Calculated properties

compound, method, remark, result
P63/mmc Zn(0001) on P-3m1 BaMg2Bi2(0001), r²SCAN+rVV10, this method failed a lab check: work of separation, work of separation W_sep 0.757 J/m2
film of niobium arsenide (101) on cubic zirconia(111), r²SCAN+rVV10, this method failed a lab check: work of separation, work of separation W_sep 1.39 J/m2
"RbLaSe₂(0001)/tetragonal barium titanate (210) heterojunction, fit 2", r²SCAN+rVV10 with HSE06 band edges, -, valence band offset (RbLaSe₂ relative to BaTiO₃) 1.48 eV; conduction band offset (RbLaSe₂ relative to BaTiO₃) 1.07 eV
Pm-3m ScPd3(111) on R-3 ZnPtF6(01-12), r²SCAN+rVV10, this method failed a lab check: work of separation, work of separation W_sep 2.44 J/m2
CdS0.375Te0.625/Hg0.0625Cd0.9375Se0.4375Te0.5625 on Cd0.9375Mg0.0625Te(001), HSE06 + spin-orbit coupling, -, conduction band offset (Hg₀.₀₆₂₅Cd₀.₉₃₇₅Se₀.₄₃₇₅Te₀.₅₆₂₅ relative to CdS₀.₃₇₅Te₀.₆₂₅) -0.140 eV; valence band offset (CdS₀.₃₇₅Te₀.₆₂₅ relative to Hg₀.₀₆₂₅Cd₀.₉₃₇₅Se₀.₄₃₇₅Te₀.₅₆₂₅) -0.0139 eV; calculated Eg(CdS₀.₃₇₅Te₀.₆₂₅) 1.10 eV; calculated Eg(Hg₀.₀₆₂₅Cd₀.₉₃₇₅Se₀.₄₃₇₅Te₀.₅₆₂₅) 0.943 eV
hafnium disulfide (0001)/lanthanum vanadate (010) heterojunction, r²SCAN+rVV10 with HSE06 band edges, -, valence band offset (HfS₂ relative to LaVO₄) 1.31 eV; conduction band offset (HfS₂ relative to LaVO₄) -1.97 eV
thorium oxysulfide (001)/molybdenum diselenide (0001) heterojunction, r²SCAN+rVV10 with HSE06 band edges, -, valence band offset (ThOS relative to MoSe₂) -1.44 eV; conduction band offset (ThOS relative to MoSe₂) -0.991 eV
"film of barium orthoplumbate (112) on cubic zirconia(111), fit 2", r²SCAN+rVV10, -, work of separation W_sep 1.53 J/m2; shortest interatomic distance across the interface 2.03 Å; interfacial dipole energy -1.33 eV
film of Ba₂NF(101̄4) on gallium(III) selenide (010), r²SCAN+rVV10, -, work of separation W_sep 1.07 J/m2; shortest interatomic distance across the interface 1.81 Å; interfacial dipole energy -2.59 eV
Im-3m Li(110) on P63/mmc CrSb(10-10), r²SCAN+rVV10, -, work of separation W_sep 2.18 J/m2; shortest interatomic distance across the interface 2.73 Å; contact potential difference Φ(Li) − Φ(CrSb) -1.76 eV
RbNdO₂(101̄4)/boron phosphide (110) heterojunction, r²SCAN+rVV10 with HSE06 band edges, 4f levels left out, valence band offset (RbNdO₂ relative to BP) -0.00108 eV; conduction band offset (RbNdO₂ relative to BP) 2.84 eV
2D heterostructure lead iodide/HfSSe, HSE06 with r²SCAN's spin-orbit shift, -, calculated Eg(HfSSe) 1.41 eV; calculated Eg(PbI₂) 2.54 eV